Simulation summary

SnRbCsF₆ [P3m1]; PET-MAD-S 1.6+D3(BJ) (machine-learned potential); Voigt–Reuss–Hill shear modulus 15.21 GPa; Hill Young's modulus EH 38.88 GPa; stiffness matrix element C11 51.23 GPa; stiffness matrix element C12 22.20 GPa; stiffness matrix element C13 18.02 GPa; stiffness matrix element C33 44.93 GPa
rocksalt sodium bromide; SevenNet-l3i5 (machine-learned potential); Voigt–Reuss–Hill shear modulus 10.20 GPa; Hill Young's modulus EH 26.00 GPa; stiffness matrix element C11 35.27 GPa; stiffness matrix element C12 11.20 GPa; stiffness matrix element C44 9.13 GPa; ν (Hill average) 0.275 [measured: shear modulus 11.58 GPa (NaCl structure, polycrystal, 298 K, Voigt-Reuss-Hill average of single-crystal constants, from single-crystal elastic constants), Young's modulus 30 GPa (polycrystal, 298 K), C11 39.7 GPa (cubic, single crystal, 300 K), C12 10.01 GPa (cubic, single crystal, 300 K), C44 10.15 GPa (NaCl type, single crystal, 298 K, adiabatic), Poisson's ratio 0.26 (cubic, polycrystal, 293 K)]
ordered Ba₂Hf₀.₅Zr₀.₅SnO₆ [I4/mmm]; DFT (PBE); Voigt–Reuss–Hill shear modulus 92.87 GPa; Hill Young's modulus EH 229.5 GPa; highest phonon frequency at q = 0 for the cell used in the calculation 763.4 1/cm
InGaAl2O6 [R3]; DFT (r2SCAN); Voigt–Reuss–Hill shear modulus 108.7 GPa; Hill Young's modulus EH 280.6 GPa; highest phonon frequency at q = 0 for the cell used in the calculation 704.6 1/cm; enthalpy of mixing ΔH_mix from the R32 end members InAlO₃ and GaAlO₃ 4.482 meV per atom; ν (Hill average) 0.290; vL (polycrystal) 8.040 km/s
ordered ZnSe₀.₄Te₀.₆ [R3m]; Stillinger-Weber (force field); Voigt–Reuss–Hill shear modulus 28.07 GPa; Hill Young's modulus EH 74.26 GPa; stiffness matrix element C11 122.0 GPa; stiffness matrix element C12 57.42 GPa; stiffness matrix element C13 44.03 GPa; stiffness matrix element C33 99.37 GPa
ordered Sn₀.₅Ge₀.₅C [R3m]; PET-OMAD-S (machine-learned potential); Voigt–Reuss–Hill shear modulus 98.77 GPa; Hill Young's modulus EH 242.3 GPa
ScLuAsP [I4̄m2]; PET-MAD-S 1.6 (machine-learned potential); Voigt–Reuss–Hill shear modulus 66.91 GPa; Hill Young's modulus EH 161.3 GPa; highest phonon frequency at q = 0 for the cell used in the calculation 308.2 1/cm; enthalpy of mixing ΔH_mix from the P4/mmm end members LuScP₂ and LuScAs₂ 2.830 meV per atom
Cs₂K₂Ag₂SbBi [Pm]; PET-MAD-S 1.6 (machine-learned potential); Voigt–Reuss–Hill shear modulus 6.50 GPa; Hill Young's modulus EH 17.22 GPa; highest phonon frequency at q = 0 for the cell used in the calculation 177.2 1/cm; enthalpy of mixing ΔH_mix from the Amm2 end members K₄Ag₂SbBi and Cs₄Ag₂SbBi 22.64 meV per atom
In6Se5S [Cm]; PET-OMat-S+D3(BJ) (machine-learned potential); Voigt–Reuss–Hill shear modulus 14.09 GPa; Hill Young's modulus EH 36.06 GPa
Pb₃S₂Se [P3̄m1]; DFT (PBEsol); Voigt–Reuss–Hill shear modulus 32.11 GPa; Hill Young's modulus EH 81.32 GPa; stiffness matrix element C11 98.96 GPa; stiffness matrix element C12 30.03 GPa; stiffness matrix element C13 45.31 GPa; stiffness matrix element C33 82.97 GPa
Mn2CoZnF8 [P2/m]; SevenNet-0 (machine-learned potential); Voigt–Reuss–Hill shear modulus 27.03 GPa; Hill Young's modulus EH 73.48 GPa; highest phonon frequency at q = 0 for the cell used in the calculation 455.8 1/cm; enthalpy of mixing ΔH_mix from the P2/m end members Co₃ZnF₈ and Mn₃ZnF₈ -4.028 meV per atom; ν (Hill average) 0.359; vL (polycrystal) 5.475 km/s
SnSiC2 [P3m1]; PET-OMAD-S (machine-learned potential); Voigt–Reuss–Hill shear modulus 108.3 GPa; Hill Young's modulus EH 266.1 GPa; stiffness matrix element C11 314.8 GPa; stiffness matrix element C12 93.62 GPa; stiffness matrix element C13 65.67 GPa; stiffness matrix element C33 390.5 GPa
cubic cesium cadmium bromide; PET-OMat-S (machine-learned potential); Voigt–Reuss–Hill shear modulus 11.49 GPa; Hill Young's modulus EH 29.93 GPa; stiffness matrix element C11 44.40 GPa; stiffness matrix element C12 15.60 GPa; stiffness matrix element C44 9.88 GPa; ν (Hill average) 0.302 [measured: CsCdBr3 (hexagonal, P63/mmc): shear modulus 4.5 GPa (G44 = G55 component)]
Co₉WNbTa [R3m]; PET-OMat-S (machine-learned potential); Voigt–Reuss–Hill shear modulus 118.9 GPa; Hill Young's modulus EH 303.8 GPa; stiffness matrix element C11 401.6 GPa; stiffness matrix element C12 161.7 GPa; stiffness matrix element C13 124.4 GPa; stiffness matrix element C33 423.9 GPa
NbHfGe₂O₈ [P422]; MACE-MPA-0 (machine-learned potential); Voigt–Reuss–Hill shear modulus 75.99 GPa; Hill Young's modulus EH 204.4 GPa; stiffness matrix element C11 314.4 GPa; stiffness matrix element C12 214.2 GPa; stiffness matrix element C13 124.7 GPa; stiffness matrix element C33 419.9 GPa
NiPt₂Co [Pmmm]; PET-OMat-S (machine-learned potential); Voigt–Reuss–Hill shear modulus 94.02 GPa; Hill Young's modulus EH 242.0 GPa; ν (Hill average) 0.287; vL (polycrystal) 4.469 km/s; polycrystalline transverse sound velocity 2.442 km/s; ΘD (elastic) 341.6 K
ordered NbBr₂.₅Cl₁.₅ [Cm]; PBE+D3(BJ); Voigt–Reuss–Hill shear modulus 8.20 GPa; Hill Young's modulus EH 20.99 GPa; highest phonon frequency at q = 0 for the cell used in the calculation 348.1 1/cm; enthalpy of mixing ΔH_mix from the C2/m end members NbCl₄ and NbBr₄ 13.40 meV per atom
Ge2SnSiO8 [P1]; DFT (PBEsol); Voigt–Reuss–Hill shear modulus 16.20 GPa; Hill Young's modulus EH 39.89 GPa; highest phonon frequency at q = 0 for the cell used in the calculation 1007 1/cm; ν (Hill average) 0.232; vL (polycrystal) 3.697 km/s; polycrystalline transverse sound velocity 2.185 km/s
Ca₃Si₅Ge [R3]; PET-OMat-S (machine-learned potential); Voigt–Reuss–Hill shear modulus 36.06 GPa; Hill Young's modulus EH 89.50 GPa; highest phonon frequency at q = 0 for the cell used in the calculation 421.8 1/cm; enthalpy of mixing ΔH_mix from the P3̄m1 end members CaGe₂ and CaSi₂ 6.642 meV per atom; ν (Hill average) 0.241; vL (polycrystal) 6.120 km/s
ordered Ga₀.₅Al₀.₂₅In₀.₂₅As₀.₂₅Sb₀.₇₅ [Cm]; PET-OMat-S (machine-learned potential); Voigt–Reuss–Hill shear modulus 25.69 GPa; Hill Young's modulus EH 64.94 GPa; highest phonon frequency at q = 0 for the cell used in the calculation 296.4 1/cm; enthalpy of mixing ΔH_mix from the Cm end members Ga₂Al₂AsSb₃ and Ga₂In₂AsSb₃ 14.12 meV per atom; ν (Hill average) 0.264; HV (empirical estimate) 3.879 GPa
ordered Ta₀.₇₅Nb₀.₂₅As₀.₇₅P₀.₂₅ [C2]; PET-MAD-S 1.6 (machine-learned potential); Voigt–Reuss–Hill shear modulus 97.45 GPa; Hill Young's modulus EH 243.8 GPa; highest phonon frequency at q = 0 for the cell used in the calculation 344.7 1/cm; enthalpy of mixing ΔH_mix from the C2 end members Nb₄As₃P and Ta₄As₃P 1.418 meV per atom; ν (Hill average) 0.251; vL (polycrystal) 5.184 km/s
Ga₄C₃ [R3̄m]; DFT (PBEsol); Voigt–Reuss–Hill shear modulus 102.8 GPa; Hill Young's modulus EH 250.3 GPa; stiffness matrix element C11 324.3 GPa; stiffness matrix element C12 107.7 GPa; stiffness matrix element C13 55.70 GPa
MgZnO2 [P3m1]; vdW-DF2; Voigt–Reuss–Hill shear modulus 48.26 GPa; Hill Young's modulus EH 126.9 GPa; stiffness matrix element C11 177.0 GPa; stiffness matrix element C12 84.79 GPa; stiffness matrix element C13 80.86 GPa; stiffness matrix element C33 178.9 GPa
ordered Al₀.₅Ga₀.₅H₃ [Imma]; PET-OMAD-S (machine-learned potential); Voigt–Reuss–Hill shear modulus 28.39 GPa; Hill Young's modulus EH 64.40 GPa; highest phonon frequency at q = 0 for the cell used in the calculation 1808 1/cm; enthalpy of mixing ΔH_mix from the Fd3̄m end members AlH₃ and GaH₃ 17.28 meV per atom; ν (Hill average) 0.134; vL (polycrystal) 6.170 km/s
ZnSnO3 [C2/m]; rigid-ion Morse (force field); Voigt–Reuss–Hill shear modulus 76.44 GPa; Hill Young's modulus EH 194.7 GPa; ν (Hill average) 0.273; vL (polycrystal) 6.346 km/s; polycrystalline transverse sound velocity 3.545 km/s; ΘD (elastic) 504.0 K
InScO₃ [R3c]; MACE-MPA-0 (machine-learned potential); Voigt–Reuss–Hill shear modulus 71.39 GPa; Hill Young's modulus EH 186.7 GPa; highest phonon frequency at q = 0 for the cell used in the calculation 605.9 1/cm; enthalpy of mixing ΔH_mix from the R3̄c end members In₂O₃ and Sc₂O₃ 16.13 meV per atom; ν (Hill average) 0.308; vL (polycrystal) 6.857 km/s
CoNi4Si10 [C2/m]; MACE-MPA-0 (machine-learned potential); Voigt–Reuss–Hill shear modulus 56.64 GPa; Hill Young's modulus EH 153.5 GPa
Al₄ScYN₆ [Cm]; PET-MAD-S 1.6 (machine-learned potential); Voigt–Reuss–Hill shear modulus 121.4 GPa; Hill Young's modulus EH 292.0 GPa; highest phonon frequency at q = 0 for the cell used in the calculation 804.7 1/cm; enthalpy of mixing ΔH_mix from the C2/m end members YSc₅N₆ and YAl₅N₆ 67.11 meV per atom; ν (Hill average) 0.203; vL (polycrystal) 8.509 km/s
tetragonal platinum(II) sulfide; DFT (r2SCAN); Voigt–Reuss–Hill shear modulus 35.59 GPa; Hill Young's modulus EH 98.68 GPa; stiffness matrix element C11 214.9 GPa; stiffness matrix element C12 58.28 GPa; stiffness matrix element C13 128.1 GPa; stiffness matrix element C33 322.6 GPa
Bi₄Pt₄ScY₃ [P4̄3m]; PET-OMat-S (machine-learned potential); Voigt–Reuss–Hill shear modulus 41.84 GPa; Hill Young's modulus EH 108.7 GPa; highest phonon frequency at q = 0 for the cell used in the calculation 197.6 1/cm; enthalpy of mixing ΔH_mix from the F4̄3m end members YPtBi and ScPtBi 4.572 meV per atom; ν (Hill average) 0.299; vL (polycrystal) 3.701 km/s
ordered Si₀.₃₇₅Ge₀.₆₂₅ [P4̄3m]; PET-MAD-S 1.6 (machine-learned potential); Voigt–Reuss–Hill shear modulus 44.90 GPa; Hill Young's modulus EH 112.3 GPa; mixing enthalpy (reference states: Si and Ge, both in space group Fd3̄m) 5.305 meV per atom; ν (Hill average) 0.251; HV (empirical estimate) 6.780 GPa; vL (polycrystal) 5.626 km/s
TiTa2W3 [P2/m]; EAM (force field); Voigt–Reuss–Hill shear modulus 98.15 GPa; Hill Young's modulus EH 256.4 GPa; ν (Hill average) 0.306; vL (polycrystal) 4.702 km/s; polycrystalline transverse sound velocity 2.486 km/s; ΘD (elastic) 323.4 K